DFT results

AgAlTe2 (I-42d), gap: HSE06, wavelength: 334, period: 90, width: 27, height: 137 by Meep, on r2SCAN with the gap of HSE06 => polarization contrast ratio of the wire grid at a wavelength of 334 nm 19.7 dB, transmittance of the wire-grid polarizer at 334 nm 71 %